Ta6Nb (space group R-3, rhombohedral) by PBEsol -> density of states within about 0.2 eV of the Fermi level 1.356 states/eV per atom, shear modulus (Hill average) 65.45 GPa, Young's modulus (Hill average) 177.4 GPa, elastic constant C11 291.9 GPa, elastic constant C12 160.6 GPa, elastic constant C13 158.0 GPa
CaCu4Zn4 (space group I4/m, tetragonal), (100) slab, 8.2 Å thick layer by PBEsol -> density of states within about 0.2 eV of the Fermi level 0.344 states/eV per atom
FeNiZn2 (space group P4/mmm), (110) surface, 7.4 Å film by HSE06 -> density of states within about 0.2 eV of the Fermi level 0.309 states/eV per atom, spin polarisation near the Fermi level -13.56 %, largest spin moment on one atom 3.128 μB
BaPd2Ga (space group P63/mmc, hexagonal), (10-10) slab, 7.6 Å thick layer by LDA (remark: doubtful) -> density of states within about 0.2 eV of the Fermi level 0.653 states/eV per atom
SrPdAuAs2 (space group P4/nmm, tetragonal), (100) slab, 6.7 Å thick layer by HSE06 -> density of states within about 0.2 eV of the Fermi level 0.495 states/eV per atom
D0a MoNi3 by r²SCAN -> density of states within about 0.2 eV of the Fermi level 0.748 states/eV per atom
V5Pd (space group C2/m, monoclinic), (100) slab, 4.4 Å thick layer by r²SCAN+D3(BJ) (remark: doubtful) -> density of states within about 0.2 eV of the Fermi level 1.108 states/eV per atom, spin polarisation near the Fermi level 49.38 %, largest spin moment on one atom 1.990 μB
MnRhCoSi (space group F-43m, cubic), (110) slab, 4.1 Å thick layer by r²SCAN -> density of states within about 0.2 eV of the Fermi level 0.573 states/eV per atom, spin polarisation near the Fermi level -12.80 %, largest spin moment on one atom 3.939 μB
CoPt2Al4 (space group R-3m, rhombohedral) by LDA (remark: doubtful: the average over energy may be far from the value at the Fermi level itself, and can even change the other way) -> density of states within about 0.2 eV of the Fermi level 0.184 states/eV per atom
Nb8Fe (space group Fmmm), (001) surface, 13.6 Å film by HSE06 -> density of states within about 0.2 eV of the Fermi level 0.850 states/eV per atom
ScAuIn (space group P-6m2, hexagonal), (11-20) slab, 7.0 Å thick layer by r²SCAN -> density of states within about 0.2 eV of the Fermi level 0.664 states/eV per atom
FeGa2Al6 (space group P-62m, hexagonal), (10-10) slab, 18.2 Å thick layer by PBEsol -> density of states within about 0.2 eV of the Fermi level 0.340 states/eV per atom, spin polarisation near the Fermi level 4.89 %, largest spin moment on one atom 0.599 μB
Bi2CuO4 (space group I4/mmm, tetragonal), (100) slab, 7.8 Å thick layer by HISS -> density of states within about 0.2 eV of the Fermi level 0.246 states/eV per atom
Pd4BiAs3 (space group Imm2, orthorhombic) by PBEsol -> density of states within about 0.2 eV of the Fermi level 0.401 states/eV per atom, shear modulus (Hill average) 31.72 GPa, Young's modulus (Hill average) 88.09 GPa, Poisson's ratio (Hill average) 0.389, longitudinal speed of sound in a polycrystal 4.189 km/s, transverse speed of sound in a polycrystal 1.789 km/s
TiW4 (space group I4/m, tetragonal), (110) slab, 10.0 Å thick layer by HSE06 -> density of states within about 0.2 eV of the Fermi level 0.663 states/eV per atom
bcc Na, (111) slab, 14.5 Å thick layer by WC (remark: doubtful) -> density of states within about 0.2 eV of the Fermi level 0.668 states/eV per atom
Hf2CN (space group P4/nmm, tetragonal), (110) slab, 9.1 Å thick layer by r²SCAN -> density of states within about 0.2 eV of the Fermi level 0.137 states/eV per atom
IrPd2Te6 (space group P-31m) by HISS -> density of states within about 0.2 eV of the Fermi level 0.241 states/eV per atom
Ir3Rh, (111) film, about 9 Å thick, with Fe for the outermost Rh by HISS (remark: doubtful) -> density of states within about 0.2 eV of the Fermi level 0.583 states/eV per atom
Ta5RhPt4 (space group P4/mmm, tetragonal), (101) slab, 8.3 Å thick layer by EV93 -> density of states within about 0.2 eV of the Fermi level 0.947 states/eV per atom
TiCoGe2 (space group P4/nmm, tetragonal), (100) slab, 3.7 Å thick layer by PBEsol (remark: doubtful) -> density of states within about 0.2 eV of the Fermi level 0.608 states/eV per atom
Zr3S (space group Cmcm), (010) surface, 5.0 Å film by mBEEF -> density of states within about 0.2 eV of the Fermi level 1.168 states/eV per atom
CaRhP (space group P213, cubic), (001) slab, 6.1 Å thick layer by PBEsol -> density of states within about 0.2 eV of the Fermi level 0.606 states/eV per atom
ScMnGe (space group P-62m, hexagonal) by HSE06 -> density of states within about 0.2 eV of the Fermi level 0.436 states/eV per atom, spin polarisation near the Fermi level -22.06 %, largest spin moment on one atom 3.771 μB